First-principles data

According to optB88-vdW on rev-vdW-DF2 geometries, an ordered monolayer of the thiol C8H18S (R-SH → RS* + ½ H2, R = octyl) on bare WC(0001), ending in W (2-molecule cell, 3.9 molecules/nm²) (remark: not checked against measurements; noisy by about 0.05 eV) has a φ (uncoated substrate) of 5.10 eV.
According to r2SCAN + defect scattering theory, interstitial O next to a vacancy of Al in Al8Mo3 (C2/m) (vacancy on the 4i Al site whose nearest neighbor is Mo at 2.55 Å, cell with β = 101°) (remark: not checked against measurements; only the initial slope, as a whole at.% may add far less; may not be converged with the cell's size) has an isotropic average of the dilute-limit defect resistivity per at.% of 3670 μΩ cm per at.%, a dρ_0,a/dc (c → 0) of 2820 μΩ cm per at.%, a dρ_0,b/dc (c → 0) of 6100 μΩ cm per at.% and a c-axis residual resistivity per atomic percent in the dilute limit of 2380 μΩ cm per at.%.
At the ωB97M-V/SMD//B3LYP-D4 level, TS1 of aqueous Si–N scission by OH⁻ with N(CH₃)₄⁺ in the SiN cluster model Si(NH₂)F₂–N(SiH₃)₂ (3 further explicit waters, etchant at 1 mol/L, its parts already together, associative path; at this point: Si-O forms and H transfer) shows a Wiberg bond order (WBO) of the silicon–nitrogen bond to the leaving group of 0.78, a q_IAO(central Si) of 1.92 e, a charge of the departing N atom in the intrinsic atomic orbital basis of -1.34 e and a Wiberg bond index of the forming Si–O bond of 0.06.
At the PBEsol ΔSCF on HSE06 geometries level, an As atom (bonded to 1 Al at 2.43 Å and 3 Ga at 2.45 to 2.46 Å; 4.0 Å from the defect's centre; 4.9 Å into the Al0.25Ga0.75As from the interface) at Ga on As's site (charge 0; spin moment 2 μB; 4.9 Å into the Al0.25Ga0.75As from the interface) in a stack of Al₀.₂₅Ga₀.₇₅As grown pseudomorphically on GaAs(001) (remark: atoms' shifts narrowly missed their lab check; one small model of the interface; the alloy is an ordered stand-in) shows an As 3d chemical shift due to initial-state effects, relative to the same atom in the defect-free system of -0.14 eV and a final-state contribution to the As 3d core-level shift relative to the same atom without the defect of -0.04 eV.